First-principles data

r2SCAN+U gives Al6W3O16 (P-1) a theoretical direct band gap of 1.22 eV.

Experiment gives MnSi (P213) a formation enthalpy of -58.8 kJ/mol (298 K). r2SCAN meta-GGA gives FeSi-type MnSi an enthalpy of formation of -0.33 eV per atom.

r2SCAN+U predicts that VKTeO₆ (Ima2, No. 46) has a theoretical band gap of 2.39 eV.

Measurements on PtS (P42/mmc) find a formation enthalpy of -81.6 kJ/mol, or -0.423 eV/atom (cooperite). r2SCAN+rVV10 gives tetragonal PtS an enthalpy of formation of -0.52 eV per atom.